Computed values

| compound | case | functional | remark | zinc-67 quadrupolar coupling C_Q [MHz] |
|---|---|---|---|---|
| amorphous InGaZnO$_4$ quenched at 270 K/ps | Zn atom (bonded to 5 O; 3.72 Å from the defect) at an O vacancy holding one H (charge -1; as H on metal; the missing O was bonded to 2 In and 1 Ga; nearest metals In at 1.8 Å, Ga at 2.1 Å, In at 2.4 Å, In at 3.5 Å and Ga at 3.5 Å) | HSE06 on r²SCAN geometries | such values missed their lab check; a learned potential made the glass; it may ionize in a larger cell; metals trap two of the electrons, and in HSE06 such forms are almost never as stable as charge +1 | 16.6 |